Q: What does DFT (r2SCAN) give for an In atom (bonded to 5 O; to 6 O without the defect; 3.96 Å from the defect) at interstitial H (charge +1; as a hydroxyl; nearest metals Ga at 2.4 Å, In at 2.6 Å, Ga at 2.7 Å, Ga at 3.1 Å and Ga at 3.2 Å) in amorphous In-Ga-Zn oxide (In:Ga:Zn = 3:2:1) (remark: not checked against measurements; a learned potential made the glass; includes a lasting rearrangement of the glass; without the cell's charged background, about 0.2 eV higher per unit of positive charge; with the core hole its sign may differ)?
A: The In 1s BE shift (initial state only) vs. mean In BE of the defect-free film is 0.46 eV and the In 1s binding energy shift in the initial-state approximation, relative to the same atom without the defect is 0.06 eV.

Q: What does DFT (r2SCAN) give for an In atom (bonded to 6 O; 2.89 Å from the defect) at interstitial H (charge -1; as H on metal; nearest metals In at 1.8 Å, In at 2.0 Å, In at 2.9 Å, In at 3.1 Å and In at 3.1 Å) in In<sub>2</sub>O<sub>3</sub> in the amorphous state (remark: not checked against measurements; a learned potential made the glass; usually not the lowest form at this charge; includes a lasting rearrangement of the glass; without the cell's charged background, about 0.2 eV higher per unit of positive charge; with the core hole its sign may differ)?
A: The In 1s BE shift (initial state only) vs. mean In BE of the defect-free film is -0.08 eV and the In 1s binding energy shift in the initial-state approximation, relative to the same atom without the defect is -0.16 eV.

Task: estimate the DFT (r2SCAN) result for an In atom (bonded to 5 O; 3.01 Å from the defect) at interstitial H (charge -1; as a hydroxyl; nearest metals Ga at 2.5 Å, Zn at 2.5 Å, In at 3.0 Å, In at 3.0 Å and Ga at 3.0 Å) in amorphous multicomponent oxide with In, Ga and Zn cations in a mole ratio of 1:3:6 (remark: not checked against measurements; a learned potential made the glass; it may ionize in a larger cell; metals trap two of the electrons, and in HSE06 such forms are almost never as stable as charge +1; without the cell's charged background, about 0.2 eV higher per unit of positive charge; with the core hole its sign may differ).
Answer: In 1s BE shift (initial state only) vs. mean In BE of the defect-free film 0.07 eV and In 1s binding energy shift in the initial-state approximation, relative to the same atom without the defect 0.15 eV

Task: estimate the DFT (r2SCAN) result for an In atom (bonded to 5 O; 3.40 Å from the defect) at an O vacancy holding one H (charge +1; as H on metal; the missing O was bonded to 2 In and 1 Ga; nearest metals Ga at 2.0 Å, In at 2.1 Å, In at 2.2 Å, In at 3.4 Å and In at 3.6 Å) in amorphous InGaO_x (In/Ga = 2/1) (remark: not checked against measurements; a learned potential made the glass; includes a lasting rearrangement of the glass; without the cell's charged background, about 0.2 eV higher per unit of positive charge; with the core hole its sign may differ).
Answer: In 1s BE shift (initial state only) vs. mean In BE of the defect-free film -0.12 eV and In 1s binding energy shift in the initial-state approximation, relative to the same atom without the defect -0.10 eV

Task: estimate the DFT (r2SCAN) result for an In atom (bonded to 4 O; 3.83 Å from the defect) at interstitial H (charge -1; as a hydroxyl; nearest metals Ga at 2.3 Å, Zn at 2.5 Å, Zn at 2.8 Å, Ga at 2.9 Å and In at 2.9 Å) in amorphous In-Ga-Zn oxide (In:Ga:Zn = 2:3:1) (remark: not checked against measurements; a learned potential made the glass; it may ionize in a larger cell; metals trap two of the electrons, and in HSE06 such forms are almost never as stable as charge +1; without the cell's charged background, about 0.2 eV higher per unit of positive charge; with the core hole its sign may differ).
Answer: In 1s BE shift (initial state only) vs. mean In BE of the defect-free film -0.24 eV and In 1s binding energy shift in the initial-state approximation, relative to the same atom without the defect 0.03 eV

Task: estimate the DFT (r2SCAN) result for an In atom (bonded to 6 O; 3.36 Å from the defect) at an O vacancy holding two H (charge 0; as two H on metals; the missing O was bonded to 3 In and 1 Zn; nearest metals In at 2.2 Å, Zn at 2.2 Å, In at 2.3 Å, In at 2.5 Å and Ga at 3.2 Å) in amorphous multicomponent oxide with In, Ga and Zn cations in a mole ratio of 4:1:1 (remark: not checked against measurements; a learned potential made the glass; with the core hole its sign may differ).
Answer: In 1s BE shift (initial state only) vs. mean In BE of the defect-free film -0.55 eV and In 1s binding energy shift in the initial-state approximation, relative to the same atom without the defect 0.03 eV

Q: What does DFT (r2SCAN) give for an In atom (with a share of the trapped electrons; neighbours O at 2.13, 2.19, 2.20, 2.27 and 2.37 Å; nearest metal In at 2.87 Å; 1.84 Å from the defect) at an O vacancy with one H 2.6 Å away (charge -1; as H on metal; the missing O was bonded to 3 In; the metals nearest to the vacant site are In at 1.7 Å, In at 1.8 Å, In at 2.3 Å, In at 3.1 Å and Ga at 3.4 Å) in amorphous multicomponent oxide with In, Ga and Zn cations in a mole ratio of 2:1:1 (remark: not checked against measurements; a learned potential made the glass; it may ionize in a larger cell; metals trap two of the electrons, and in HSE06 such forms are almost never as stable as charge +1; without the cell's charged background, about 0.2 eV higher per unit of positive charge; with the core hole its sign may differ)?
A: The In 1s BE shift (initial state only) vs. mean In BE of the defect-free film is -0.22 eV and the In 1s binding energy shift in the initial-state approximation, relative to the same atom without the defect is 0.52 eV.

Task: estimate the DFT (r2SCAN) result for an In atom (bonded to 6 O; 3.96 Å from the defect) at an O vacancy holding one H (charge +1; as H on metal; the missing O was bonded to 1 Ga and 3 Zn; nearest metals Zn at 1.8 Å, Zn at 2.0 Å, Zn at 2.3 Å, Ga at 2.9 Å and Zn at 3.4 Å) in amorphous multicomponent oxide with In, Ga and Zn cations in a mole ratio of 2:1:3 (remark: not checked against measurements; a learned potential made the glass; without the cell's charged background, about 0.2 eV higher per unit of positive charge; with the core hole its sign may differ).
Answer: In 1s BE shift (initial state only) vs. mean In BE of the defect-free film 0.22 eV and In 1s binding energy shift in the initial-state approximation, relative to the same atom without the defect 0.02 eV

Q: What does DFT (r2SCAN) give for an In atom (bonded to 5 O; 3.77 Å from the defect) at an O vacancy with one H 3.2 Å away (charge -1; as H on metal; the missing O was bonded to 4 In; the metals nearest to the vacant site are In at 1.8 Å, In at 1.8 Å, In at 2.4 Å, In at 3.8 Å and In at 3.8 Å) in amorphous InGaO_x (In/Ga = 3/1) (remark: not checked against measurements; a learned potential made the glass; metals trap two of the electrons, and in HSE06 such forms are almost never as stable as charge +1; without the cell's charged background, about 0.2 eV higher per unit of positive charge; with the core hole its sign may differ)?
A: The In 1s BE shift (initial state only) vs. mean In BE of the defect-free film is 0.31 eV and the In 1s binding energy shift in the initial-state approximation, relative to the same atom without the defect is -0.08 eV.

Task: estimate the DFT (r2SCAN) result for an In atom (bonded to 4 O and 2 H; to 5 O without the defect; 1.94 Å from the defect) at an O vacancy holding two H (charge 0; as two H on metals; the missing O was bonded to 3 In and 1 Ga; nearest metals In at 1.9 Å, In at 2.1 Å, Ga at 2.4 Å, In at 2.5 Å and In at 3.9 Å) in amorphous InGaO_x (In/Ga = 1/1) (remark: not checked against measurements; a learned potential made the glass; with the core hole its sign may differ).
Answer: In 1s BE shift (initial state only) vs. mean In BE of the defect-free film 0.35 eV and In 1s binding energy shift in the initial-state approximation, relative to the same atom without the defect 0.11 eV

Q: What does DFT (r2SCAN) give for an In atom (bonded to 4 O; to 5 O without the defect; 2.33 Å from the defect) at an O vacancy (charge 0; the missing O was bonded to 4 In; nearest metals In at 1.9 Å, In at 2.3 Å, In at 2.6 Å, In at 2.6 Å and In at 2.8 Å) in amorphous multicomponent oxide with In, Ga and Zn cations in a mole ratio of 3:1:1 (remark: not checked against measurements; a learned potential made the glass; it may ionize in a larger cell; with the core hole its sign may differ)?
A: The In 1s BE shift (initial state only) vs. mean In BE of the defect-free film is -0.04 eV and the In 1s binding energy shift in the initial-state approximation, relative to the same atom without the defect is 0.40 eV.

Q: What does DFT (r2SCAN) give for an In atom (bonded to 5 O; to 6 O without the defect; 2.46 Å from the defect) at an O vacancy with one H 4.6 Å away (charge -1; as H on metal; the missing O was bonded to 3 In and 1 Zn; the metals nearest to the vacant site are In at 1.7 Å, In at 2.3 Å, In at 2.5 Å, In at 2.5 Å and Zn at 3.5 Å) in amorphous In-Zn oxide (In:Zn = 1:1) (remark: not checked against measurements; a learned potential made the glass; it may ionize in a larger cell; metals trap two of the electrons, and in HSE06 such forms are almost never as stable as charge +1; without the cell's charged background, about 0.2 eV higher per unit of positive charge; with the core hole its sign may differ)?
A: The In 1s BE shift (initial state only) vs. mean In BE of the defect-free film is 0.12 eV and the In 1s binding energy shift in the initial-state approximation, relative to the same atom without the defect is 0.25 eV.

Task: estimate the DFT (r2SCAN) result for an In atom (bonded to 5 O and 1 H; to 5 O without the defect; 1.96 Å from the defect) at interstitial H (charge -1; as H on metal; nearest metals Zn at 1.8 Å, In at 2.0 Å, Zn at 2.8 Å, Zn at 3.0 Å and In at 3.0 Å) in amorphous In-Zn oxide (In:Zn = 1:2) (remark: not checked against measurements; a learned potential made the glass; usually not the lowest form at this charge; without the cell's charged background, about 0.2 eV higher per unit of positive charge; with the core hole its sign may differ).
Answer: In 1s BE shift (initial state only) vs. mean In BE of the defect-free film -0.12 eV and In 1s binding energy shift in the initial-state approximation, relative to the same atom without the defect -0.37 eV

Task: estimate the DFT (r2SCAN) result for an In atom (with a share of the trapped electrons; neighbours O at 2.04, 2.20, 2.23 and 2.37 Å; nearest metal Zn at 2.94 Å; 2.05 Å from the defect) at an O vacancy holding one H (charge -1; as H on metal; the missing O was bonded to 3 In and 1 Zn; nearest metals In at 1.7 Å, Zn at 1.7 Å, In at 2.1 Å, In at 2.5 Å and Ga at 3.6 Å) in InGaZnO<sub>4</sub> in the amorphous state (remark: not checked against measurements; a learned potential made the glass; it may ionize in a larger cell; metals trap two of the electrons, and in HSE06 such forms are almost never as stable as charge +1; without the cell's charged background, about 0.2 eV higher per unit of positive charge; with the core hole its sign may differ).
Answer: In 1s BE shift (initial state only) vs. mean In BE of the defect-free film -0.08 eV and In 1s binding energy shift in the initial-state approximation, relative to the same atom without the defect -0.06 eV

Q: What does DFT (r2SCAN) give for an In atom (bonded to 4 O; to 5 O without the defect; 2.06 Å from the defect) at an O vacancy (charge +2; the missing O was bonded to 2 In and 1 Zn; nearest metals In at 2.1 Å, Zn at 2.4 Å, In at 3.0 Å, Zn at 3.0 Å and In at 3.2 Å) in amorphous In-Zn oxide (In:Zn = 2:1) (remark: not checked against measurements; a learned potential made the glass; includes a lasting rearrangement of the glass; without the cell's charged background, about 0.2 eV higher per unit of positive charge; with the core hole its sign may differ)?
A: The In 1s BE shift (initial state only) vs. mean In BE of the defect-free film is 0.52 eV and the In 1s binding energy shift in the initial-state approximation, relative to the same atom without the defect is 0.46 eV.

Q: What does DFT (r2SCAN) give for an In atom (bonded to 5 O; 2.97 Å from the defect) at an O vacancy holding one H (charge +1; as H on metal; the missing O was bonded to 1 In, 1 Ga and 1 Zn; nearest metals Ga at 1.9 Å, Zn at 2.2 Å, Zn at 2.7 Å, In at 3.0 Å and Ga at 3.7 Å) in amorphous multicomponent oxide with In, Ga and Zn cations in a mole ratio of 2:1:2 (remark: not checked against measurements; a learned potential made the glass; without the cell's charged background, about 0.2 eV higher per unit of positive charge; with the core hole its sign may differ)?
A: The In 1s BE shift (initial state only) vs. mean In BE of the defect-free film is 0.48 eV and the In 1s binding energy shift in the initial-state approximation, relative to the same atom without the defect is 0.03 eV.